Q: What does r2SCAN+rVV10 give for Bi4Sb2S9 in C2/c, monoclinic?
A: The electron occupation of the 3p subshell per sulfur atom is 4.7 and the DOS-weighted average of E − E_VBM over occupied S 3p states is -2.31 eV.

Task: estimate the r2SCAN+rVV10 result for YCe2Tl3S6 in C2/m, monoclinic.
Answer: average Bader volume of Tl 30.5 Å3, average Bader volume of Ce 20.4 Å3, average Bader volume of Y 14.7 Å3 and average Bader volume of S 30.2 Å3

Task: estimate the r2SCAN result for RuPSe in P21/c, monoclinic.
Answer: rigidity modulus 113 GPa, tensile modulus 276 GPa, Poisson ratio 0.22, theoretical density 7.12 g/cc, K 163 GPa and AU 0.37
Measurements on it find a density of 7.14 g/cm³ (arsenopyrite type, 298 K, X-ray density).

Q: What does r2SCAN give for ZrHf2Sc2 in R-3m, rhombohedral?
A: The Fermi-level DOS projected onto Sc 3d orbitals (per eV per Sc atom) is 1.00, the Fermi-level DOS projected onto Hf 5d orbitals (per eV per Hf atom) is 1.02 and the Fermi-level DOS projected onto Zr 4d orbitals (per eV per Zr atom) is 1.29.

Q: What does r2SCAN give for TiCaAs in P4/nmm, tetragonal?
A: The stiffness coefficient c11 is 134 GPa, the stiffness coefficient c12 is 60.0 GPa, the stiffness coefficient c13 is 32.7 GPa, the stiffness coefficient c33 is 107 GPa, the stiffness coefficient c44 is 50.3 GPa and the stiffness coefficient c66 is 75.5 GPa.

Q: What does HSE06 give for PuHfBr6 in C2/m?
A: The computed Eg (direct) is 0.32 eV.

Q: What does r2SCAN give for CuZr4Ge in P4/mcc, tetragonal?
A: The average Bader volume of Zr is 19.0 Å3, the average Bader volume of Cu is 19.7 Å3 and the average Bader volume of Ge is 22.3 Å3.

Q: What does r2SCAN give for InPd8Mg2 in C2/m, monoclinic?
A: The In quadrupolar coupling constant CQ (absolute value) is 60.8 MHz and the highest-frequency In NQR line is 9.33 MHz.

Task: estimate the r2SCAN result for NbZr2B6 in P6/mmm, hexagonal.
Answer: average Bader volume of Zr 11.8 Å3, average Bader volume of Nb 11.6 Å3 and average Bader volume of B 9.0 Å3

Q: What does r2SCAN give for ZnAuCaBa in Amm2, orthorhombic?
A: The stiffness coefficient c44 is 17.0 GPa, the stiffness coefficient c55 is 15.8 GPa and the stiffness coefficient c66 is 11.7 GPa.

Q: What does r2SCAN give for PtPd3Si4 in Pm, monoclinic?
A: The stiffness coefficient c11 is 268 GPa, the stiffness coefficient c12 is 128 GPa, the stiffness coefficient c13 is 111 GPa, the stiffness coefficient c22 is 212 GPa, the stiffness coefficient c23 is 150 GPa and the stiffness coefficient c33 is 267 GPa.

Q: What does r2SCAN give for AuPtRh2Mg4 in R-3m, rhombohedral?
A: The E_f is -0.66 eV/atom.

Q: What does HSE06 give for Cs(O2)4 in Immm?
A: The max abs(m) in O atomic spheres is 0.54 μ_B.

Q: What does r2SCAN+rVV10 give for LiTlAgBr3 in P21/m?
A: The electron effective mass m* is 0.73 m0.

Task: estimate the r2SCAN+rVV10 result for Bi2Hf3Te2 in C2/m, monoclinic.
Answer: DOS at the Fermi level 0.62 per eV per atom

Task: estimate the r2SCAN result for Ca2Ru2O7 in Ima2.
Answer: mean Bader charge on calcium atoms 1.62 e, mean Bader charge on ruthenium atoms 2.18 e and mean Bader charge on oxygen atoms -1.09 e

Q: What does r2SCAN give for Ag2NiLa8 in C2/m, monoclinic?
A: The interband ε2 at 0.5 eV is 99, the interband ε2 at 0.75 eV is 70, the interband ε2 at 1 eV is 53, the interband ε2 at 1.25 eV is 40, the interband ε2 at 1.5 eV is 35 and the interband ε2 at 2 eV is 22.

Task: estimate the r2SCAN+rVV10 result for YScI6 in C2.
Answer: EFG tensor eigenvalue Vzz for Y -0.22 ×10²¹ V/m², EFG asymmetry parameter η at the Y site 0.79, EFG tensor eigenvalue Vzz for Sc -0.39 ×10²¹ V/m², EFG asymmetry parameter η at the Sc site 0.37, Sc quadrupolar coupling constant CQ (absolute value) 2.06 MHz and highest-frequency Sc NQR line 0.436 MHz

Task: estimate the r2SCAN result for Ba2RuRhGa6 in Immm.
Answer: abs. cross section per particle volume (small sphere in water, 400–700 nm) 12 μm²/μm³ and abs. cross section per particle volume (small sphere in water, 700–1350 nm) 3.8 μm²/μm³

Task: estimate the r2SCAN result for NpHgBi2O8 in Cmmm, orthorhombic.
Answer: Np–O nearest-neighbor distance 1.98 Å, Hg–O nearest-neighbor distance 2.08 Å and Bi–O nearest-neighbor distance 2.29 Å

Task: estimate the r2SCAN + SOC result for TlVPS5 in C2/m.
Answer: orbital moment μL of V for b-axis magnetisation -0.019 μ_B and V orbital magnetic moment (spin quantization axis along [302]) -0.010 μ_B

Task: estimate the r2SCAN+rVV10 result for C6H8Cl8N4Pt in Pnnm.
Answer: N–H nearest-neighbor distance 1.02 Å, C–H nearest-neighbor distance 1.07 Å, C–N nearest-neighbor distance 1.33 Å, C–Cl nearest-neighbor distance 1.67 Å, H–Cl nearest-neighbor distance 2.18 Å and Pt–Cl nearest-neighbor distance 2.33 Å

Task: estimate the r2SCAN result for PbSiF6 in R-3m.
Answer: rigidity modulus 26.9 GPa, tensile modulus 72.0 GPa, Poisson ratio 0.34, theoretical density 6.01 g/cc, K 73.1 GPa and AU 0.72

Task: estimate the r2SCAN result for AlAgMg4 in I422, tetragonal.
Answer: Ag–Al nearest-neighbor distance 2.67 Å and Mg–Ag nearest-neighbor distance 2.88 Å